Simulation summary

GeLi2Te3 in Cc, no. 9 was studied in WC, where its CBM effective mass equals 0.51 m0.

Within r2SCAN+D3(BJ), Pt6Ti5W in Cmmm, no. 65 is found to have a density of states within about 0.4 eV of the Fermi energy of 0.754 states/eV per atom.

Bi2Cu3KRb2 in R-3m, no. 166 (on the lattice of Rb2KCu3Sb2) was studied in GGA-PBEsol, where its calculated smallest direct gap equals 1.186 eV.

Within GGA-PBEsol, Ga7Ti in Fm-3m, no. 225 is found to have a density of states within about 0.2 eV of the Fermi energy of 0.528 states/eV per atom.

Ag2F8IrSr in P2/m, no. 10 was studied in optPBE-vdW (remark: doubtful: it includes the strain energy of another functional's geometry), where its ΔH_f equals -2.1 eV per atom.

Within rev-vdW-DF2, SbI2 in C2/m is found to have an incompressibility of 14 GPa.

VRh in P4/mmm (at 12 GPa) was studied in rMS-RPBEl, where its density of states within about 0.2 eV of the Fermi energy equals 0.998 states/eV per atom and its average v_F equals 4.677 10⁵ m/s.

Within r²SCAN, Cd3Hg4Se2Te5 in R3m, no. 160 is found to have an atomic volume of 34 Å3/atom.

Cu6Rh in R-3m, no. 166 was studied in r²SCAN, where its density of states within about 0.2 eV of the Fermi energy equals 0.346 states/eV per atom.

Cl6In2KY in R3, no. 146 was studied in SCAN, where its calculated VBM–CBM gap equals 4.2 eV.

Within LDA, a sheet of B2NSb (+1.5% biaxial strain in its plane) is found to have a conduction band minimum below the vacuum level of 4.6 eV.

Within TASK, AgAlGeS4 in I-4, no. 82 (remark: doubtful) is found to have a CBM effective mass of 1.42 m0.

Hg6Mg2Sr in Immm, no. 71 was studied in SOGGA, where its density of states within about 0.2 eV of the Fermi energy equals 0.379 states/eV per atom.

Within DSH, GaCl3 in P-1 (at 2 GPa) is found to have a calculated VBM–CBM gap of 6.8 eV.

Within HSEsol, TaNbCo3Cu in R3m (remark: doubtful: a missing or small moment may come from starting with too little spin, or none) is found to have a density of states within about 0.2 eV of the Fermi energy of 0.429 states/eV per atom.

Within r²SCAN, FePd4V in Cmmm, no. 65 (on the lattice of NbFePd4) (remark: doubtful) is found to have a density of states within about 0.4 eV of the Fermi energy of 0.659 states/eV per atom and a highest spin magnetic moment among all atomic sites of 3.269 μB.